First-principles data

YMoF6(01-12) slab (#148) by DFT (r2SCAN) → surface energy σ 0.67 J m⁻²
Co3ZnN(310) slab (#221) by DFT (r2SCAN) → surface energy σ 1.91 J m⁻²
Zn3MnSe4(100) slab (#215) by DFT (r2SCAN) → surface energy σ 0.55 J m⁻²
MgPdAu4(100) slab (#12) by DFT (r2SCAN) → surface energy σ 0.97 J m⁻²
Cu2TeS (Pca21), (012) surface by DFT (r2SCAN) → surface energy σ 0.28 J m⁻²
Zr2N2S (P63/mmc), (10-10) surface by r2SCAN+rVV10 → surface energy σ 1.48 J m⁻²
Ga2Zr5N3 (R-3m), (01-15) surface by DFT (r2SCAN) → surface energy σ 1.65 J m⁻²
NaNb6Se8(14-50) slab (#147) by DFT (r2SCAN) (remark: perhaps lowered by a distortion) → surface energy σ 0.79 J m⁻²
Hf2NiGa3 (Cm), (31-1) surface, no spin by DFT (r2SCAN) → surface energy σ 1.68 J m⁻²
stannite CuZn2InSe4(102) slab by DFT (r2SCAN) → surface energy σ 0.44 J m⁻²
Pt8In (I4/mmm), (301) surface by DFT (r2SCAN) → surface energy σ 1.55 J m⁻²
NaBaBS3(310) slab (#12) by r2SCAN+rVV10 → surface energy σ 0.54 J m⁻²
TiWP2(001) slab (#44) by DFT (r2SCAN) → surface energy σ 2.22 J m⁻²
BaCaTe4(102) slab (#125) by DFT (r2SCAN) → surface energy σ 0.42 J m⁻²
RbAlP(001) slab (#12) by DFT (r2SCAN) → surface energy σ 0.18 J m⁻²
LiCu2PS4 (I-42m), (101) surface by DFT (r2SCAN) → surface energy σ 0.39 J m⁻²
MnFeGa(101) slab (#62) by DFT (r2SCAN) → surface energy σ 1.74 J m⁻²
TlInSe2 (R-3m), (0001) surface by r2SCAN+rVV10 → surface energy σ 0.34 J m⁻²
Cu2InAlS4(101) slab (#82) by DFT (r2SCAN) → surface energy σ 0.54 J m⁻²
Tl3PmS3(001) slab (#11) by r2SCAN+rVV10 → surface energy σ 0.17 J m⁻²
CdInSbTe(11-20) slab (#160) by r2SCAN+rVV10 → surface energy σ 0.46 J m⁻²
Zr5Al3N(0001) slab (#193) by DFT-LDA → surface energy σ 2.09 J m⁻²
Mg2O(SO4) (#12), (001) face by DFT (r2SCAN) → surface energy σ 0.55 J m⁻²
Sr2IrNbO6 (C2/m), (010) surface by DFT (r2SCAN) → surface energy σ 1.57 J m⁻²
HfTi3C4(100) slab (#221) by DFT (r2SCAN) → surface energy σ 1.75 J m⁻²
Fe3Ni2(103) slab (#123) by DFT (r2SCAN) → surface energy σ 2.52 J m⁻²
Mg2SnGeN4(100) slab (#7) by DFT (r2SCAN) → surface energy σ 1.80 J m⁻²
Ti2Al(10-13) slab (#194) by DFT (r2SCAN) → surface energy σ 2.20 J m⁻²
antiperovskite Sc3AlC(100) slab by DFT (r2SCAN) → surface energy σ 1.57 J m⁻²
kagome FeSn (P6/mmm), (0001) surface by DFT (r2SCAN) → surface energy σ 1.02 J m⁻²
HfCuSi2(112) slab (#129) by DFT (r2SCAN) → surface energy σ 1.84 J m⁻²
YTh2Si2(221) slab (#127) by DFT (r2SCAN) → surface energy σ 1.43 J m⁻²